Computed values

When a neutral F interstitial defect (F_{i}) in tetragonal BeCu2GeTe4 [I-4] (relative to the pure elements, supercell of 40 atoms) is calculated with r2SCAN (remark: doubtful), the formation energy is -2.79 eV.

We ran r2SCAN on a neutral Cu vacancy (12-fold site) in ZrCu5 [P6/mmm] (36-atom cell) and found that its density of states within about 0.4 eV of the Fermi level is 0.681 states/eV per atom.